Relaxed structures from a DFT study of Ir on Ga's site in GaN (P63mc)

They can include metastable forms and reference structures, such as a clean host or a free molecule. Learned potentials proposed many of the starting structures, and made any amorphous part.

A periodic cell (Ga149IrN150, charge +2), relaxed in DD-r2SCAN (18.4% exact exchange):
300
Lattice="15.8551 0 0 -7.9275 13.7309 0 0 0 15.4707" pbc="T T T"
Ga -0.001 1.832 -0.001
Ga 6.339 1.832 0.004
Ga 9.515 1.832 0.004
Ga -1.584 4.578 -0.001
Ga 1.583 4.578 -0.001
Ga -3.171 7.323 -0.001
Ga -0.001 7.321 -0.001
Ga 3.169 7.323 -0.001
Ga 6.341 7.325 -0.001
Ga 9.513 7.325 -0.001
Ga -4.759 10.068 -0.001
Ga 4.757 10.068 -0.001
Ga -6.345 12.815 -0.001
Ga -0.001 12.813 0.004
Ga 6.343 12.815 -0.001
N -0.001 1.832 1.944
N 3.169 1.831 1.945
N 12.685 1.831 1.945
N -1.586 4.577 1.944
N 1.584 4.577 1.944
N 4.755 4.578 1.945
N 7.927 4.579 1.945
N 11.099 4.578 1.945
N -3.171 7.323 1.944
N -0.001 7.323 1.944
N 3.17 7.323 1.944
N 6.341 7.324 1.944
N 9.513 7.324 1.944
N -4.757 10.069 1.944
N -1.586 10.068 1.945
N 1.585 10.068 1.945
N 4.756 10.069 1.944
N 7.927 10.069 1.943
N -6.343 12.816 1.944
N -3.173 12.815 1.945
N 3.172 12.815 1.945
N 6.342 12.816 1.944
N 6.341 1.831 1.957
N 9.513 1.831 1.957
N -0.001 12.815 1.957
Ga 1.581 0.914 2.573
Ga 4.745 0.912 2.565
Ga 7.927 0.915 2.56
Ga 11.109 0.912 2.565
Ga 14.273 0.914 2.573
Ga -0.001 3.662 2.574
Ga 3.167 3.664 2.573
Ga 6.339 3.673 2.565
Ga 9.515 3.673 2.565
Ga 12.687 3.664 2.573
Ga -1.586 6.407 2.574
Ga 1.584 6.407 2.574
Ga 4.755 6.412 2.573
Ga 7.927 6.414 2.573
Ga 11.099 6.412 2.573
Ga -0.001 9.15 2.573
Ga -3.175 9.151 2.573
Ga 3.173 9.151 2.573
Ga 6.343 9.155 2.574
Ga 9.511 9.155 2.574
Ga -4.763 11.897 2.573
Ga -1.595 11.893 2.565
Ga 1.593 11.893 2.565
Ga 4.762 11.897 2.573
Ga 7.927 11.899 2.574
N 1.584 0.915 4.521
N 4.75 0.912 4.525
N 7.927 0.915 4.55
N 11.104 0.912 4.525
N 14.27 0.915 4.521
N -0.001 3.662 4.521
N 3.17 3.662 4.522
N 6.341 3.668 4.525
N 9.513 3.668 4.525
N 12.684 3.662 4.522
N -1.586 6.408 4.521
N 1.585 6.408 4.521
N 4.756 6.409 4.521
N 7.927 6.409 4.522
N 11.098 6.409 4.521
N -3.173 9.154 4.521
N -0.001 9.154 4.522
N 3.172 9.154 4.521
N 6.342 9.154 4.521
N 9.512 9.154 4.521
N -4.758 11.9 4.522
N -1.592 11.897 4.525
N 1.591 11.897 4.525
N 4.757 11.9 4.522
N 7.927 11.9 4.521
Ga -0.001 1.833 5.149
Ga 3.158 1.835 5.146
Ga 6.319 1.843 5.082
Ga 9.534 1.843 5.082
Ga 12.696 1.835 5.146
Ga 4.746 4.586 5.146
Ga 7.927 4.589 5.149
Ga 11.108 4.586 5.146
Ga -3.17 7.322 5.149
Ga 3.168 7.322 5.149
Ga -1.589 10.056 5.146
Ga 1.587 10.056 5.146
Ga -3.182 12.809 5.149
Ga -0.001 12.79 5.082
Ga 3.181 12.809 5.149
Ga -1.583 4.579 5.152
Ga 1.581 4.579 5.152
Ga -0.001 7.319 5.152
Ga 6.34 7.327 5.151
Ga 9.514 7.327 5.151
Ga -4.76 10.066 5.151
Ga 4.759 10.066 5.151
Ga 7.927 10.069 5.153
Ga -6.347 12.815 5.151
Ga 6.345 12.815 5.151
N -0.001 1.834 7.097
N 3.173 1.835 7.097
N 6.339 1.832 7.104
N 9.515 1.832 7.104
N 12.681 1.835 7.097
N -1.586 4.577 7.098
N 1.585 4.577 7.098
N 4.753 4.573 7.097
N 7.927 4.578 7.102
N 11.1 4.573 7.097
N -3.169 7.321 7.097
N -0.001 7.324 7.098
N 3.167 7.321 7.097
N 6.339 7.322 7.098
N 9.515 7.322 7.098
N -4.755 10.068 7.098
N -1.581 10.069 7.097
N 1.58 10.069 7.097
N 4.754 10.068 7.098
N 7.927 10.069 7.099
N -6.343 12.818 7.098
N -3.172 12.815 7.102
N -0.001 12.813 7.104
N 3.171 12.815 7.102
N 6.342 12.818 7.098
Ir 7.927 0.915 7.648
Ga 1.573 0.913 7.735
Ga 14.28 0.913 7.735
Ga -0.001 3.664 7.735
Ga 3.161 3.667 7.74
Ga 12.693 3.667 7.74
Ga -1.584 6.406 7.735
Ga 1.582 6.406 7.735
Ga 4.752 6.419 7.735
Ga 7.927 6.43 7.737
Ga 11.102 6.419 7.735
Ga -3.179 9.145 7.735
Ga -0.001 9.143 7.74
Ga 3.178 9.145 7.735
Ga 6.343 9.155 7.734
Ga 9.51 9.155 7.734
Ga -4.776 11.889 7.737
Ga 4.775 11.889 7.737
Ga 7.927 11.898 7.734
Ga 4.688 0.884 7.764
Ga 11.166 0.884 7.764
Ga 6.334 3.736 7.764
Ga 9.519 3.736 7.764
Ga -1.647 11.857 7.764
Ga 1.645 11.857 7.764
N 7.927 0.915 9.614
N 1.585 0.915 9.677
N 4.751 0.912 9.685
N 11.103 0.912 9.685
N 14.269 0.915 9.677
N -0.001 3.661 9.678
N 3.171 3.661 9.68
N 6.342 3.667 9.685
N 9.512 3.667 9.685
N 12.683 3.661 9.68
N -1.587 6.408 9.678
N 1.585 6.408 9.678
N 4.756 6.408 9.677
N 7.927 6.407 9.678
N 11.097 6.408 9.677
N -3.172 9.154 9.677
N -0.001 9.155 9.68
N 3.171 9.154 9.677
N 6.341 9.154 9.677
N 9.512 9.154 9.677
N -4.757 11.9 9.678
N -1.591 11.898 9.685
N 1.59 11.898 9.685
N 4.755 11.9 9.678
N 7.927 11.9 9.677
Ga -0.001 1.833 10.316
Ga 3.154 1.837 10.325
Ga 12.7 1.837 10.325
Ga 6.3 1.854 10.325
Ga 9.553 1.854 10.325
Ga -1.582 4.579 10.316
Ga 1.581 4.579 10.316
Ga 4.742 4.588 10.325
Ga 7.927 4.591 10.333
Ga 11.111 4.588 10.325
Ga -3.17 7.322 10.316
Ga -0.001 7.318 10.316
Ga 3.169 7.322 10.316
Ga 6.34 7.327 10.317
Ga 9.513 7.327 10.317
Ga -4.76 10.066 10.317
Ga -1.589 10.052 10.325
Ga 1.588 10.052 10.325
Ga 4.759 10.066 10.317
Ga 7.927 10.069 10.315
Ga -6.347 12.814 10.317
Ga -3.184 12.808 10.333
Ga -0.001 12.768 10.325
Ga 3.183 12.808 10.333
Ga 6.345 12.814 10.317
N 6.348 1.827 12.248
N 9.506 1.827 12.248
N -0.001 12.823 12.248
N -0.001 1.831 12.257
N 3.172 1.831 12.261
N 12.682 1.831 12.261
N -1.586 4.577 12.257
N 1.585 4.577 12.257
N 4.757 4.576 12.261
N 7.927 4.577 12.265
N 11.097 4.576 12.261
N -3.172 7.323 12.257
N -0.001 7.323 12.257
N 3.17 7.323 12.257
N 6.341 7.323 12.257
N 9.512 7.323 12.257
N -4.757 10.07 12.257
N -1.585 10.071 12.261
N 1.584 10.071 12.261
N 4.755 10.07 12.257
N 7.927 10.069 12.256
N -6.342 12.816 12.257
N -3.171 12.816 12.265
N 3.17 12.816 12.265
N 6.341 12.816 12.257
Ga 1.582 0.914 12.896
Ga 4.751 0.914 12.899
Ga 7.927 0.915 12.905
Ga 11.103 0.914 12.899
Ga 14.272 0.914 12.896
Ga -0.001 3.662 12.894
Ga 3.167 3.664 12.897
Ga 6.34 3.667 12.899
Ga 9.513 3.667 12.899
Ga 12.687 3.664 12.897
Ga -1.586 6.408 12.894
Ga 1.585 6.408 12.894
Ga 4.756 6.411 12.896
Ga 7.927 6.415 12.897
Ga 11.098 6.411 12.896
Ga -0.001 9.15 12.897
Ga -3.175 9.152 12.896
Ga 3.173 9.152 12.896
Ga 6.342 9.155 12.893
Ga 9.511 9.155 12.893
Ga -4.763 11.897 12.897
Ga -1.59 11.897 12.899
Ga 1.589 11.897 12.899
Ga 4.762 11.897 12.897
Ga 7.927 11.899 12.893
N 1.585 0.915 14.837
N 4.758 0.917 14.84
N 7.927 0.915 14.843
N 11.096 0.917 14.84
N 14.269 0.915 14.837
N -0.001 3.661 14.836
N 3.17 3.662 14.838
N 6.341 3.659 14.84
N 9.512 3.659 14.84
N 12.684 3.662 14.838
N -1.586 6.408 14.836
N 1.585 6.408 14.836
N 4.756 6.408 14.837
N 7.927 6.408 14.838
N 11.097 6.408 14.837
N -3.172 9.154 14.837
N -0.001 9.154 14.838
N 3.171 9.154 14.837
N 6.341 9.154 14.836
N 9.512 9.154 14.836
N -4.757 11.9 14.838
N -1.584 11.901 14.84
N 1.583 11.901 14.84
N 4.756 11.9 14.838
N 7.927 11.9 14.836
Ga 3.166 1.832 15.469
Ga 12.687 1.832 15.469
Ga 4.752 4.58 15.469
Ga 7.927 4.581 15.468
Ga 11.101 4.58 15.469
Ga -1.587 10.065 15.469
Ga 1.585 10.065 15.469
Ga 7.927 10.069 15.469
Ga -3.175 12.814 15.468
Ga 3.173 12.814 15.468

A periodic cell (Ga149IrN150, charge +1, net moment 1 μB), relaxed in DD-r2SCAN (18.4% exact exchange):
300
Lattice="15.8551 0 0 -7.9275 13.7309 0 0 0 15.4707" pbc="T T T"
Ga 3.168 1.832 -0.001
Ga 6.341 1.831 0.005
Ga 9.51 1.829 0.006
Ga -1.587 4.576 -0.001
Ga 1.583 4.577 -0.001
Ga -0.001 7.321 -0.001
Ga 3.17 7.323 -0.001
Ga 6.342 7.325 -0.001
Ga 9.513 7.325 -0.001
Ga -4.756 10.07 0
Ga -1.586 10.067 -0.001
Ga 4.758 10.069 -0.001
Ga 7.929 10.07 -0.001
Ga -6.342 12.816 0
Ga -3.171 12.815 -0.001
Ga 0 12.815 0.005
Ga 6.344 12.815 -0.001
N -0.001 1.831 1.943
N 3.17 1.832 1.944
N 12.682 1.83 1.943
N -1.588 4.576 1.944
N 1.583 4.577 1.944
N 4.754 4.579 1.941
N 7.928 4.58 1.942
N 11.097 4.576 1.943
N -3.172 7.322 1.943
N -0.001 7.322 1.944
N 3.17 7.322 1.942
N 6.342 7.325 1.943
N 9.514 7.325 1.944
N -4.755 10.071 1.945
N -1.585 10.068 1.944
N 1.586 10.066 1.941
N 4.758 10.069 1.943
N 7.929 10.07 1.943
N -6.34 12.816 1.945
N -3.17 12.817 1.946
N 3.174 12.814 1.942
N 6.344 12.816 1.944
N 6.343 1.831 1.958
N 9.507 1.827 1.96
N 0.001 12.816 1.958
Ga 1.583 0.916 2.575
Ga 4.749 0.915 2.573
Ga 7.922 0.913 2.587
Ga 11.103 0.911 2.571
Ga 14.27 0.915 2.575
Ga -0.002 3.662 2.576
Ga 3.168 3.664 2.575
Ga 6.339 3.673 2.568
Ga 9.511 3.668 2.571
Ga 12.684 3.661 2.575
Ga -1.586 6.406 2.576
Ga 1.585 6.407 2.576
Ga 4.756 6.412 2.573
Ga 7.928 6.413 2.575
Ga 11.098 6.409 2.575
Ga -3.172 9.151 2.575
Ga 0.001 9.15 2.575
Ga 3.174 9.152 2.573
Ga 6.344 9.155 2.576
Ga 9.514 9.156 2.576
Ga -4.757 11.9 2.577
Ga -1.59 11.894 2.573
Ga 1.594 11.892 2.568
Ga 4.761 11.898 2.575
Ga 7.929 11.9 2.576
N 1.582 0.916 4.521
N 4.75 0.918 4.525
N 11.1 0.91 4.523
N 14.268 0.915 4.521
N -0.003 3.661 4.521
N 3.17 3.665 4.522
N 6.339 3.681 4.515
N 9.509 3.666 4.523
N 12.68 3.66 4.522
N -1.587 6.406 4.521
N 1.585 6.408 4.521
N 4.757 6.414 4.518
N 7.929 6.413 4.521
N 11.097 6.407 4.521
N -3.172 9.151 4.521
N 0.002 9.151 4.522
N 3.177 9.152 4.518
N 6.346 9.157 4.521
N 9.516 9.157 4.522
N -4.751 11.904 4.525
N -1.587 11.893 4.525
N 1.6 11.888 4.515
N 4.762 11.899 4.521
N 7.932 11.902 4.522
N 7.916 0.909 4.578
Ga 9.528 1.84 5.114
Ga 6.31 1.864 5.124
Ga 0.012 12.771 5.125
Ga -0.003 1.832 5.153
Ga 3.159 1.837 5.151
Ga 12.689 1.831 5.151
Ga -1.587 4.576 5.154
Ga 1.581 4.579 5.154
Ga 4.747 4.591 5.153
Ga 7.925 4.59 5.153
Ga 11.101 4.581 5.151
Ga -3.172 7.32 5.153
Ga -0.001 7.318 5.154
Ga 3.17 7.323 5.152
Ga 6.342 7.328 5.153
Ga 9.515 7.328 5.153
Ga -4.754 10.07 5.154
Ga -1.587 10.056 5.151
Ga 1.593 10.054 5.153
Ga 4.761 10.067 5.153
Ga 7.931 10.071 5.154
Ga -6.34 12.817 5.154
Ga -3.169 12.817 5.156
Ga 3.18 12.807 5.153
Ga 6.347 12.815 5.153
N -0.006 1.832 7.099
N 3.158 1.84 7.098
N 9.525 1.838 7.096
N 12.676 1.829 7.099
N 6.269 1.937 7.099
N -1.593 4.573 7.1
N 1.578 4.577 7.099
N 4.736 4.605 7.098
N 7.923 4.592 7.101
N 11.092 4.571 7.099
N -3.173 7.317 7.099
N -0.004 7.316 7.099
N 3.167 7.321 7.097
N 6.342 7.329 7.1
N 9.517 7.329 7.099
N 1.599 10.038 7.098
N -4.749 10.074 7.1
N -1.584 10.053 7.098
N 4.761 10.067 7.1
N 7.933 10.073 7.1
N 0.055 12.7 7.099
N -6.334 12.819 7.1
N -3.151 12.827 7.106
N 3.181 12.804 7.1
N 6.349 12.816 7.099
Ir 7.879 0.888 7.627
Ga 1.573 0.917 7.736
Ga 11.125 0.887 7.748
Ga 14.271 0.914 7.735
Ga -0.006 3.662 7.735
Ga 3.161 3.673 7.737
Ga 9.502 3.698 7.748
Ga 12.682 3.66 7.737
Ga -1.588 6.403 7.735
Ga 1.583 6.406 7.734
Ga 4.75 6.427 7.737
Ga 7.93 6.429 7.736
Ga 11.097 6.41 7.735
Ga -3.176 9.143 7.736
Ga 0.005 9.14 7.737
Ga 3.184 9.139 7.737
Ga 6.349 9.158 7.735
Ga 9.517 9.16 7.734
Ga -4.754 11.901 7.736
Ga 4.776 11.892 7.736
Ga 7.935 11.901 7.734
Ga 4.709 0.92 7.752
Ga 6.321 3.747 7.759
Ga 1.648 11.839 7.759
Ga -1.605 11.857 7.752
N 7.909 0.905 9.628
N 1.582 0.917 9.679
N 4.748 0.917 9.683
N 11.095 0.909 9.68
N 14.266 0.915 9.678
N -0.004 3.661 9.679
N 3.169 3.664 9.681
N 6.337 3.679 9.689
N 9.505 3.662 9.68
N 12.679 3.659 9.679
N -1.588 6.405 9.679
N 1.585 6.408 9.679
N 4.756 6.413 9.681
N 7.928 6.411 9.68
N 11.096 6.405 9.678
N -3.172 9.151 9.679
N 0.001 9.151 9.681
N 3.175 9.151 9.681
N 6.345 9.156 9.679
N 9.516 9.156 9.678
N -4.753 11.903 9.679
N -1.588 11.892 9.683
N 1.597 11.887 9.689
N 4.76 11.899 9.68
N 7.931 11.902 9.678
Ga -0.004 1.832 10.315
Ga 3.158 1.837 10.321
Ga 9.524 1.837 10.303
Ga 12.686 1.831 10.318
Ga 6.315 1.852 10.31
Ga -1.588 4.576 10.314
Ga 1.58 4.578 10.315
Ga 4.744 4.589 10.325
Ga 7.926 4.588 10.326
Ga 11.1 4.579 10.318
Ga -3.172 7.32 10.315
Ga -0.002 7.318 10.315
Ga 3.169 7.322 10.318
Ga 6.342 7.328 10.316
Ga 9.514 7.327 10.315
Ga -4.756 10.07 10.315
Ga -1.587 10.055 10.321
Ga 1.59 10.053 10.325
Ga 4.76 10.067 10.316
Ga 7.93 10.071 10.314
Ga -6.341 12.816 10.315
Ga -3.174 12.814 10.322
Ga 0.005 12.782 10.31
Ga 3.18 12.808 10.326
Ga 6.346 12.815 10.315
N 6.345 1.83 12.247
N 9.503 1.825 12.242
N 0 12.819 12.247
N -0.002 1.83 12.258
N 3.17 1.832 12.261
N 12.679 1.829 12.259
N -1.589 4.575 12.257
N 1.583 4.576 12.258
N 4.754 4.578 12.264
N 7.927 4.578 12.264
N 11.095 4.574 12.259
N -3.173 7.322 12.258
N -0.002 7.321 12.258
N 3.169 7.322 12.26
N 6.342 7.324 12.259
N 9.513 7.324 12.258
N -4.755 10.071 12.258
N -1.585 10.069 12.261
N 1.585 10.067 12.264
N 4.757 10.069 12.259
N 7.929 10.07 12.258
N -6.34 12.816 12.258
N -3.169 12.817 12.261
N 3.171 12.814 12.264
N 6.343 12.815 12.258
Ga 1.583 0.915 12.894
Ga 4.754 0.916 12.894
Ga 7.925 0.914 12.897
Ga 11.096 0.914 12.892
Ga 14.268 0.914 12.893
Ga -0.003 3.661 12.893
Ga 3.166 3.663 12.896
Ga 6.34 3.664 12.894
Ga 9.51 3.66 12.892
Ga 12.683 3.661 12.893
Ga -1.587 6.406 12.893
Ga 1.584 6.407 12.893
Ga 4.756 6.411 12.895
Ga 7.928 6.412 12.895
Ga 11.097 6.408 12.893
Ga -0.001 9.149 12.896
Ga -3.173 9.152 12.894
Ga 3.173 9.152 12.895
Ga 6.344 9.155 12.893
Ga 9.514 9.155 12.892
Ga -4.758 11.9 12.894
Ga -1.586 11.898 12.894
Ga 1.587 11.897 12.894
Ga 4.76 11.898 12.895
Ga 7.929 11.9 12.892
N 1.585 0.916 14.837
N 4.758 0.917 14.838
N 7.925 0.914 14.839
N 11.093 0.917 14.837
N 14.268 0.915 14.836
N -0.002 3.661 14.836
N 3.169 3.662 14.838
N 6.341 3.659 14.838
N 9.511 3.656 14.837
N 12.682 3.661 14.836
N -1.587 6.407 14.836
N 1.584 6.407 14.837
N 4.757 6.409 14.837
N 7.928 6.409 14.837
N 11.097 6.406 14.836
N -3.171 9.153 14.837
N -0.001 9.152 14.838
N 3.172 9.154 14.837
N 6.343 9.155 14.836
N 9.514 9.155 14.836
N -4.755 11.901 14.837
N -1.583 11.901 14.838
N 1.583 11.901 14.838
N 4.757 11.9 14.837
N 7.929 11.901 14.836
Ga -0.002 1.831 15.469
Ga 12.683 1.831 15.468
Ga 4.753 4.579 15.468
Ga 7.927 4.579 15.466
Ga 11.098 4.577 15.468
Ga -3.172 7.322 15.469
Ga 1.585 10.066 15.468
Ga 3.173 12.814 15.466

A periodic cell (Ga149IrN150, net moment 2 μB), relaxed in DD-r2SCAN (18.4% exact exchange):
300
Lattice="15.8551 0 0 -7.9275 13.7309 0 0 0 15.4707" pbc="T T T"
Ga 6.358 1.835 0.002
Ga 9.496 1.835 0.002
Ga 3.233 1.852 0.013
Ga 12.621 1.852 0.013
Ga 4.763 4.588 -0.001
Ga 7.927 4.584 0
Ga 11.09 4.588 -0.001
Ga -3.176 7.329 0
Ga 3.174 7.329 0
Ga 6.344 7.328 -0.001
Ga 9.51 7.328 0
Ga -4.751 10.061 0.002
Ga 4.75 10.061 0.002
Ga 7.927 10.072 0
Ga -6.324 12.792 0.012
Ga -3.166 12.815 -0.001
Ga -0.001 12.815 -0.001
Ga 3.165 12.815 -0.001
Ga 6.323 12.792 0.012
N 6.346 1.833 1.947
N 9.508 1.833 1.947
N -1.59 4.574 1.94
N 1.589 4.574 1.94
N 4.758 4.578 1.945
N 7.927 4.58 1.945
N 11.096 4.578 1.945
N -3.172 7.321 1.945
N -0.001 7.32 1.942
N 3.171 7.321 1.945
N 6.342 7.324 1.945
N 9.512 7.324 1.945
N -4.755 10.064 1.947
N -1.586 10.067 1.944
N 1.584 10.067 1.944
N 4.753 10.064 1.947
N 7.927 10.069 1.945
N -3.169 12.815 1.946
N -0.001 12.816 1.945
N 3.168 12.815 1.946
N 0 1.799 1.955
N 3.183 1.832 1.952
N 12.671 1.832 1.952
N -6.335 12.802 1.952
N 6.334 12.802 1.952
Ga 1.606 0.898 2.578
Ga 4.765 0.913 2.584
Ga 7.927 0.914 2.582
Ga 11.089 0.913 2.584
Ga 14.248 0.898 2.578
Ga -0.001 3.662 2.555
Ga 3.172 3.663 2.581
Ga 6.343 3.663 2.579
Ga 9.511 3.663 2.579
Ga 12.681 3.663 2.581
Ga -1.586 6.405 2.575
Ga 1.585 6.405 2.575
Ga 4.757 6.409 2.578
Ga 7.927 6.409 2.579
Ga 11.097 6.409 2.578
Ga -3.169 9.151 2.58
Ga -0.001 9.151 2.576
Ga 3.168 9.151 2.58
Ga 6.341 9.154 2.579
Ga 9.512 9.154 2.579
Ga -4.749 11.892 2.583
Ga -1.584 11.898 2.578
Ga 1.583 11.898 2.578
Ga 4.748 11.892 2.583
Ga 7.927 11.898 2.582
N 1.587 0.913 4.523
N 4.758 0.913 4.527
N 7.927 0.914 4.525
N 11.095 0.913 4.527
N 14.266 0.913 4.523
N -0.001 3.652 4.507
N 3.171 3.661 4.525
N 6.342 3.662 4.524
N 9.512 3.662 4.524
N 12.682 3.661 4.525
N -1.586 6.404 4.521
N 1.584 6.404 4.521
N 4.757 6.408 4.523
N 7.927 6.408 4.523
N 11.097 6.408 4.523
N -3.171 9.152 4.524
N -0.001 9.152 4.521
N 3.169 9.152 4.524
N 6.341 9.154 4.524
N 9.512 9.154 4.524
N -4.755 11.898 4.527
N -1.585 11.898 4.523
N 1.584 11.898 4.523
N 4.753 11.898 4.527
N 7.927 11.9 4.527
Ga -0.001 1.827 5.154
Ga 3.172 1.83 5.158
Ga 6.343 1.831 5.158
Ga 9.511 1.831 5.158
Ga 12.682 1.83 5.158
Ga -1.583 4.573 5.151
Ga 1.582 4.573 5.151
Ga 4.757 4.578 5.156
Ga 7.927 4.578 5.157
Ga 11.097 4.578 5.156
Ga -3.171 7.321 5.155
Ga -0.001 7.321 5.153
Ga 3.169 7.321 5.155
Ga 6.341 7.323 5.157
Ga 9.512 7.323 5.157
Ga -4.756 10.067 5.158
Ga -1.585 10.068 5.156
Ga 1.584 10.068 5.156
Ga 4.755 10.067 5.158
Ga 7.927 10.069 5.158
Ga -6.341 12.813 5.16
Ga -3.169 12.813 5.159
Ga -0.001 12.814 5.157
Ga 3.168 12.813 5.159
Ga 6.34 12.813 5.16
N -0.001 1.829 7.101
N 3.17 1.829 7.103
N 6.342 1.832 7.102
N 9.512 1.832 7.102
N 12.684 1.829 7.103
N -1.583 4.574 7.098
N 1.582 4.574 7.098
N 4.757 4.578 7.099
N 7.927 4.578 7.101
N 11.097 4.578 7.099
N -3.171 7.322 7.099
N -0.001 7.323 7.098
N 3.17 7.322 7.099
N 6.342 7.324 7.101
N 9.512 7.324 7.101
N -4.757 10.069 7.102
N -1.586 10.069 7.101
N 1.584 10.069 7.101
N 4.756 10.069 7.102
N 7.927 10.07 7.102
N -6.342 12.817 7.105
N -3.17 12.815 7.102
N -0.001 12.815 7.102
N 3.169 12.815 7.102
N 6.341 12.817 7.105
Ga 1.584 0.916 7.74
Ga 4.758 0.915 7.733
Ga 7.927 0.915 7.735
Ga 11.096 0.915 7.733
Ga 14.27 0.916 7.74
Ga -0.001 3.658 7.739
Ga 3.171 3.663 7.73
Ga 6.342 3.663 7.734
Ga 9.512 3.663 7.734
Ga 12.682 3.663 7.73
Ga -1.585 6.407 7.73
Ga 1.584 6.407 7.73
Ga 4.756 6.409 7.734
Ga 7.927 6.409 7.735
Ga 11.098 6.409 7.734
Ga -3.171 9.153 7.734
Ga -0.001 9.153 7.734
Ga 3.169 9.153 7.734
Ga 6.341 9.154 7.735
Ga 9.512 9.154 7.735
Ga -4.756 11.9 7.735
Ga -1.585 11.899 7.736
Ga 1.584 11.899 7.736
Ga 4.754 11.9 7.735
Ga 7.927 11.9 7.736
N 1.583 0.919 9.69
N 4.759 0.915 9.677
N 7.927 0.915 9.678
N 11.095 0.915 9.677
N 14.271 0.919 9.69
N -0.001 3.657 9.688
N 3.174 3.664 9.673
N 6.342 3.663 9.678
N 9.511 3.663 9.678
N 12.68 3.664 9.673
N -1.586 6.41 9.674
N 1.585 6.41 9.674
N 4.757 6.41 9.678
N 7.927 6.41 9.679
N 11.097 6.41 9.678
N -3.171 9.155 9.678
N -0.001 9.154 9.679
N 3.17 9.155 9.678
N 6.342 9.156 9.68
N 9.512 9.156 9.68
N -4.756 11.901 9.68
N -1.586 11.9 9.68
N 1.584 11.9 9.68
N 4.754 11.901 9.68
N 7.927 11.902 9.681
Ga -0.001 1.83 10.334
Ga 3.178 1.836 10.306
Ga 6.343 1.833 10.311
Ga 9.51 1.833 10.311
Ga 12.676 1.836 10.306
Ga -1.591 4.58 10.306
Ga 1.59 4.58 10.306
Ga 4.758 4.58 10.311
Ga 7.927 4.579 10.313
Ga 11.096 4.58 10.311
Ga -3.172 7.324 10.311
Ga -0.001 7.323 10.311
Ga 3.17 7.324 10.311
Ga 6.342 7.325 10.313
Ga 9.512 7.325 10.313
Ga -4.756 10.069 10.313
Ga -1.586 10.069 10.313
Ga 1.584 10.069 10.313
Ga 4.755 10.069 10.313
Ga 7.927 10.071 10.315
Ga -6.341 12.813 10.313
Ga -3.17 12.816 10.314
Ga -0.001 12.816 10.313
Ga 3.169 12.816 10.314
Ga 6.34 12.813 10.313
N 3.187 1.84 12.247
N 12.666 1.84 12.247
N -1.597 4.584 12.245
N 1.596 4.584 12.245
N -0.001 1.828 12.311
N 6.346 1.835 12.254
N 9.508 1.835 12.254
N 4.76 4.582 12.256
N 7.927 4.582 12.257
N 11.093 4.582 12.256
N -3.174 7.326 12.254
N -0.001 7.323 12.256
N 3.173 7.326 12.254
N 6.343 7.328 12.257
N 9.511 7.328 12.257
N -4.756 10.069 12.256
N -1.586 10.07 12.257
N 1.585 10.07 12.257
N 4.755 10.069 12.256
N 7.927 10.075 12.259
N -6.338 12.813 12.258
N -3.17 12.818 12.259
N -0.001 12.817 12.258
N 3.169 12.818 12.259
N 6.337 12.813 12.257
Ga 1.623 0.91 12.881
Ga 4.767 0.918 12.893
Ga 7.927 0.917 12.89
Ga 11.087 0.918 12.892
Ga 14.231 0.91 12.881
Ga -0.001 3.695 12.883
Ga 3.175 3.668 12.889
Ga 6.343 3.665 12.891
Ga 9.51 3.665 12.891
Ga 12.678 3.668 12.889
Ga -1.59 6.412 12.891
Ga 1.588 6.412 12.891
Ga 4.758 6.412 12.89
Ga 7.927 6.412 12.891
Ga 11.096 6.412 12.89
Ga -3.171 9.154 12.891
Ga -0.001 9.153 12.891
Ga 3.17 9.154 12.891
Ga 6.341 9.157 12.892
Ga 9.512 9.157 12.892
Ga -4.752 11.896 12.895
Ga -1.585 11.9 12.893
Ga 1.583 11.9 12.893
Ga 4.75 11.896 12.895
Ga 7.927 11.906 12.895
N 1.747 0.861 14.825
N 4.793 0.914 14.835
N 7.927 0.914 14.834
N 11.061 0.915 14.835
N 14.107 0.862 14.825
N 3.182 3.672 14.834
N 6.345 3.666 14.837
N 9.508 3.666 14.837
N 12.671 3.672 14.834
N -0.001 3.786 14.795
N -1.597 6.427 14.834
N 1.596 6.426 14.834
N 4.761 6.415 14.835
N 7.927 6.412 14.836
N 11.093 6.415 14.835
N -3.17 9.154 14.835
N -0.001 9.155 14.835
N 3.169 9.154 14.835
N 6.342 9.157 14.837
N 9.512 9.157 14.837
N -4.741 11.881 14.837
N -1.583 11.898 14.837
N 1.581 11.898 14.837
N 4.74 11.881 14.837
N 7.927 11.907 14.839
Ir 0 1.722 15.411
Ga -1.595 4.591 15.465
Ga 1.594 4.59 15.465
Ga -0.001 7.322 15.465
Ga -1.585 10.068 15.469
Ga 1.584 10.068 15.469
